First-principles data

When the reaction O-AlMeCl* + H2O → O-AlCl(OH)* + CH4 (co-reactant's ligand exchange; following O-H* + AlMe2Cl → O-AlMeCl* + CH4; the grafted Al is bonded to one O and one OH of the surface) on amorphous InGaZnO$_4$ with an areal OH density of 6.9 groups/nm² (1.16 nm² slab cell) is calculated with r2SCAN+rVV10 (remark: one patch of a glass that a learned potential made; other bonds change too), the d(Al-O) of the new bond, product is 1.79 Å and the d(H-O) of the new bond, product is 0.96 Å.